First-principles data

- La2Ni3IrSi4 (space group P4mm): DFT-r2SCAN net magnetic moment μ 0.00 μ_B/atom
- Ni5SiB (space group P4/nbm): DFT-r2SCAN incompressibility 238 GPa
- Mg2CdTe3 (space group Cc), (101) surface: r²SCAN+rVV10 surface energy 0.44 J m⁻²
- Mg3Te2Se (space group Cc): r²SCANh ΔE_f -1.23 eV atom⁻¹
- CaMg3O4 (space group Pm-3m), (100) surface: r²SCAN+rVV10 surface energy 0.93 J m⁻²
- Mg3ZnTe4 (space group Pmm2): r²SCAN+rVV10 cell volume per atom 32.0 Å³ per atom
- dhcp lanthanum (space group P63/mmc), (20-21) surface: DFT-r2SCAN work function Φ 3.03 eV [lab value: La (P63/mmc): work function 3.3 eV (thermal work function)]
- Ca2Nb2O7 (space group Fd-3m): DFT-r2SCAN self-trapped electron level depth 0.79 eV, self-trapping energy E_ST for electrons 0.17 eV, self-trapping energy of a metal- or metalloid-centered electron polaron 0.17 eV